First-principles data

Formula	Space group	Case	Theory	Density of states within about 0.2 eV of the Fermi energy [states/eV per atom]
MgRh2Ni	I-4m2	(100) surface, 7.5 Å film	LDA	1.298